Computed values

Ta(NtBu)(NEt2)3 adsorbed on Si(111), with one H on each top Si atom, coverage 0.65 per nm², intact by HSE06-D3//r2SCAN+rVV10 (remark: not checked against measurements) => adsorption energy (negative if bound) -0.95 eV